At the r2SCAN+rVV10 level, Si(100)-(2×1) surface with every dimer terminated by one H per atom, loaded with 0.8 HCl/nm² (surface area of 1.18 nm² per cell) (remark: a rebuilt layer, which a real surface needn't reach; this method missed its lab check on level shifts) shows a change in the vacuum level from the unmodified surface, with potentials aligned deep in the slab of 0.21 eV.
At the harmonic transition-state theory on RPBE//rev-vdW-DF2 level, the reaction SiFI3* → SiI3* + F* on Si-terminated NiSi2(111) (remark: the path may rise further; only an estimate, as no saddle converged; the reactant is unbound in this method, so this means little) shows a log10 k_f(200 °C) in s⁻¹ of 7.9, a log10 k_f(300 °C) in s⁻¹ of 8.7 and a log10 k_f(400 °C) in s⁻¹ of 9.3.